Calculated properties

* porous organosilicate glass (SiCOH) with two methyl groups to three Si (modelled as Si27C18O45H54), reaction Si-O + H2 → Si-H + H-O of one molecule with one Si-O bond, at the bond with the lowest transition state found: rev-vdW-DF2 on r2SCAN+rVV10 geometries (remark: barely checked against measurements; the glass is a bond-switching model; probably about 0.2 eV too low, to judge by coupled cluster on molecules) activation energy relative to the molecule's lowest-energy state next to the bond 2.33 eV